Simulation summary

PBEsol gives Rb2CdF2Cl2 [I4/mmm, #139] a heat of formation of -2.12 eV/atom.
PET-OMAD-S (machine-learned potential) predicts that In2B3P3As2 [R3m, #160] has a heat of formation of 0.06 eV/atom.
r2SCAN gives NaSr2LaSe4 [P2/m, #10] a heat of formation of -2.18 eV/atom.
RPA@r2SCAN gives YAl2S3 [P-3m1] (remark: doubtful: it includes the strain energy of another functional's geometry) a heat of formation of -1.18 eV/atom.